Simulation summary

kröhnkite (Na2Cu(SO4)2·2H2O) by r²SCAN+U -> NN H–O separation 0.99 Å, NN S–O separation 1.47 Å, NN Cu–O separation 1.94 Å, NN Na–O separation 2.38 Å